Computed values

| compound | space group | system | theory | remark | result |
|---|---|---|---|---|---|
| amorphous InGaZnO4 with 6.9 OH per nm² | - | band of the Ga-O stretch of O bonded to Ga, In and Sn (mixed with the Sn-O stretch of O bonded to Ga, In and Sn; one mode per cell) at the reacting site before the step O-SnMe3* + H2O → O-SnMe2(OH)* + CH4 (earlier: SnMe4 binds at O-H and loses Me as CH4), 1.2 nm² cell | PBEsol | such values missed their lab check in r2SCAN+rVV10; one small patch, and a learned potential made the glass | harmonic vibrational frequency 649 cm⁻¹ |
| alpha-cristobalite SiO$_{2}$ (101) surface carrying 4.9 × 10¹⁴ single silanols/cm² | - | band of the O-H stretch of weakly hydrogen-bonded OH bonded to Si (the lower in wavenumber of 2 such; one mode per cell) at the reacting site before the step O-H* + HfCp(NMe2)3 → O-Hf(NMe2)3* + CpH, slab model with a cell area of 1.6 nm² | rev-vdW-DF2 | such values missed their lab check in r2SCAN+rVV10 | harmonic vibrational frequency 3540 cm⁻¹ |
| 2H-tungsten diselenide | - | P–Mo defect pair (P$_\text{Se}$–Mo$_\text{W}$), 2H polytype, at the measured lattice, charge -1, Cs symmetry, local vibrational mode: the 4th highest of 4, mostly of atoms other than the defect's P | r2SCAN | may lie within the host's longitudinal optical band | harmonic frequency 319 cm⁻¹ |
| monoclinic zirconia | P2$_{1}$/c, #14 | Si–Hf defect pair (Si$_\text{Zr}$–Hf$_\text{Zr}$), charge -1, C1 symmetry, local vibrational mode: the 2nd highest of 2, mainly a stretch of O-Si | HSE06 at r²SCAN's lattice | its lab check passed, but had no case like this; may lie within the host's longitudinal optical band | harmonic frequency 863 cm⁻¹ |
| m-hafnium oxide | - | Si–La defect pair (Si$_\text{Hf}$–La$_\text{Hf}$), charge -1, C1 symmetry, local vibrational mode: the 3rd highest of 3 | PBEsol at r²SCAN's lattice | its lab check passed, but had no case like this; the structure may be metastable in r2SCAN; may lie within the host's longitudinal optical band | harmonic frequency 805 cm⁻¹ |
| β-phase Si$_{3}$N$_{4}$ (0001) surface with areal densities of 6.0 NH$_{2}$/nm² and 6.0 NH/nm² | - | band of the wag of NH2 bonded to Hf and Si (mixed with the twist of NH2 bonded to Hf and Si; the higher in wavenumber of 2 such; one mode per cell) at the reacting site before the step N-HfCl(NH2)2* + NH3 → N-Hf(NH2)3* + HCl (earlier: HfCl4 binds at N-H and loses Cl as HCl, then NH3 replaces the grafted group's Cl with NH2, releasing HCl (twice)), slab model with a cell area of 1.5 nm² | r²SCAN+rVV10 | such values missed their lab check in r2SCAN+rVV10 | harmonic vibrational frequency 975 cm⁻¹ |
| pristine Mo(110) | - | band of the rock of CH3 bonded to Si (mixed with the rock of CH3 bonded to Mo and Si; the lower in wavenumber of 2 such; one mode per cell) at the reacting site after the step SiHMe3 → SiMe3* + H*, slab model with a cell area of 1.1 nm² | PBEsol | such values missed their lab check in r2SCAN+rVV10; the product may have lower forms | harmonic vibrational frequency 701 cm⁻¹ |
| zinc-blende gallium phosphide | F-43m, #216 | H–N defect pair (H$_\text{i}$–N$_\text{P}$), charge -1, C2v symmetry, local vibrational mode: the 3rd highest of 6, a bend or wag of H across its bonds to Ga and Ga | HSE06 at r²SCAN's lattice | the cell may be too small | harmonic mode frequency ω (64-site supercell, Brillouin zone sampled at one point) 798 cm⁻¹ |
| MgO (magnesium oxide) | Fm-3m, #225 | vacancy–B defect pair (V$_\text{O}$–B$_\text{Mg}$), charge +2, Cs symmetry, local vibrational mode: the highest of 4 | HSE06 at r²SCAN's lattice | its lab check passed, but had no case like this | harmonic frequency 1188 cm⁻¹ |
| 4H-silicon carbide | - | Si–Sc defect pair (Si$_\text{C}$–Sc$_\text{Si}$), 4H polytype, charge +3, Cs symmetry, local vibrational mode: the 3rd highest of 3, mostly of atoms other than the defect's Si, in a phonon gap | HSE06 at r²SCAN's lattice | its lab check passed, but had no case like this | harmonic frequency 652 cm⁻¹ |
| wurtzite gallium nitride | - | Be–Zn defect pair (Be$_\text{i}$–Zn$_\text{Ga}$), charge +1, Cs symmetry, local vibrational mode: the 2nd highest of 7 | HSE06 at r²SCAN's lattice | may lie within the host's longitudinal optical band | harmonic frequency 792 cm⁻¹ |
| Si$_{0.5}$Ge$_{0.5}$(100) bearing OH at the Si end and H at the Ge end of each dimer, zigzagging along the dimer row | - | gain peak (mostly the rock of CH3 bonded to N) in the infrared difference spectrum (after less before, reacting groups only, field normal to the surface, 20 cm-1 line width) of the step O-H* + Hf(NMe2)4 → O-Hf(NMe2)3* + HNMe2, slab model with a cell area of 1.2 nm² | r²SCAN+rVV10 | one random arrangement of the alloy; the product may have lower forms | harmonic vibrational frequency 1282 cm⁻¹ |
| bare bixbyite In2O3(111) | - | band of the skeletal bend at Mo bonded to Cl and three O (mixed with the skeletal bend at In bonded to six O; one mode per cell) at the reacting site after the step MoO2Cl2 → MoO2Cl* + Cl*, 1.8 nm² cell | r²SCAN+rVV10 | such values missed their lab check in r2SCAN+rVV10; other bonds also changed, which the equation doesn't show; noisy force constants; the product may have lower forms | harmonic vibrational frequency 329 cm⁻¹ |
| ZnTe | F-43m | Al on Zn's site next to P on Te's site, charge 0, C3v symmetry, local vibrational mode: the highest of 6 found about its light atoms, shared by the defect's Al and P | PBEsol at r²SCAN's lattice | the defect has a further local mode, which wasn't calculated; further local modes may be missing | harmonic mode frequency ω (64-site supercell, Brillouin zone sampled at one point) 402 cm⁻¹ |
| AlN(10-10) fully covered with Al–NH$_{2}$ and N–H groups (one adsorbate per top-layer Al or N) | - | band of the bend of NH bonded to Al and Hf (mixed with the Al-N stretch of NH2 bonded to Al; the higher in wavenumber of 2 such; one mode per cell) at the reacting site after the step N-H* + N-Hf(NH2)3* → (N)2Hf(NH2)2* + NH3 (earlier: HfCl4 binds at N-H and loses Cl as HCl, then NH3 replaces the grafted group's Cl with NH2, releasing HCl (three times)), slab model with a cell area of 0.9 nm² | PBEsol | the product may have lower forms | harmonic vibrational frequency 690 cm⁻¹ |
| HfZrO4 | Pc | N on O's site next to Si on Hf's site, polar orthorhombic phase, Hf and Zr in alternate (001) planes, charge +2, at a 4-fold site of O, C1 symmetry, local vibrational mode: the 3rd highest of 4, mainly a stretch of O-Si | RPBE at r²SCAN's lattice | its lab check passed, but had no case like this | harmonic frequency 817 cm⁻¹ |
| hydroxylated α-Al$_{2}$O$_{3}$(0001) surface with 15.3 bridging OH groups per nm² | - | band of the antisymmetric C-H stretch of CH2 bonded to C and Ru (2 modes per cell) at the reacting site after the step Ru(dmbd)(CO)3 → Ru(dmbd)(CO)2* + CO (dmbd = 2,3-dimethylbutadiene), slab model with a cell area of 1.4 nm² | r²SCAN+rVV10 | such values missed their lab check in r2SCAN+rVV10; the product may have lower forms | intensity-weighted average harmonic wavenumber 3150 cm⁻¹; anharmonic frequency (Morse estimate) 3020 cm⁻¹; harmonic band position after H → D exchange 2343 cm⁻¹ |
| cubic zinc selenide | - | N–Al defect pair (N$_\text{Se}$–Al$_\text{Zn}$), charge 0, C3v symmetry, local vibrational mode: the highest of 4, shared by the defect's Al and N | PBEsol at r²SCAN's lattice | - | harmonic mode frequency ω (64-site supercell, Brillouin zone sampled at one point) 661 cm⁻¹ |
| pristine Ru(0001) | - | band of the C-C stretch of CH bonded to two C (mixed with the bend of CH bonded to two C and Ru; C-C stretch of CH bonded to two C and Ru; one mode per cell) at the reacting site before the step C5H5* + H* → CpH (earlier: CpH dissociates at a bond to H), slab model with a cell area of 1.0 nm² | PBEsol | such values missed their lab check in r2SCAN+rVV10 | harmonic vibrational frequency 1277 cm⁻¹ |
| HfSiO4 | I41/amd | F on O's site next to Ti on Hf's site, charge -1, Cs symmetry, local vibrational mode: the only one, mainly a stretch of Si-F, in a phonon gap | r2SCAN | its lab check passed, but had no case like this | harmonic frequency 757 cm⁻¹; harmonic wavenumber for ²⁸Si → ³⁰Si substitution at a site 1.64 Å from the F atom of the defect 747 cm⁻¹ |
| rhombohedral lanthanum aluminate | R-3c, #167 | H–Si defect pair (H$_\text{i}$–Si$_\text{Al}$), charge 0, C1 symmetry, local vibrational mode: the 3rd highest of 3 | RPBE at r²SCAN's lattice | may depend on the cell's size and k-points | harmonic frequency 1222 cm⁻¹ |
| diamond cubic silicon | - | S–Pt defect pair (S$_\text{Si}$–Pt$_\text{Si}$), charge -2, C1 symmetry, local vibrational mode: the highest of 2, an asymmetric Si-S-Si stretch | r2SCAN | - | harmonic frequency 592 cm⁻¹; harmonic mode frequency ω (64-site supercell, Brillouin zone sampled at one point) 590 cm⁻¹; harmonic frequency with ³⁴S substituted for the defect's ³²S 584 cm⁻¹ |
| zinc-blende gallium arsenide | - | Li–Cu defect pair (Li$_\text{i}$–Cu$_\text{Ga}$), charge -1, C3v symmetry, local vibrational mode: the highest of 2, mainly a stretch of Cu-Li | HSE06 at r²SCAN's lattice | - | harmonic mode frequency ω (64-site supercell, Brillouin zone sampled at one point) 372 cm⁻¹ |
| bare InP(110) surface with no adsorbates | - | band of the rock of CH3 bonded to N (the higher in wavenumber of 2 such; one mode per cell) at the reacting site after the step SiMe3(NMe2) → SiMe3* + NMe2*, slab model with a cell area of 1.5 nm² | rev-vdW-DF2 | the product may have lower forms | harmonic vibrational frequency 1207 cm⁻¹ |